Compound	Space group	Theory	Volume [Å³/atom]
Ti2Pt2InBi	I-42d	r²SCAN	20.5